Within PBEsol, hcp Ti (11-21)[1-100] symmetric tilt grain boundary containing Cd (one solute per 0.74 nm² of boundary area) (remark: the same calculation in r2SCAN missed its lab check) is found to have a lowest segregation energy, referenced to a substitutional site in bulk Ti (negative values favour segregation) of -0.13 eV.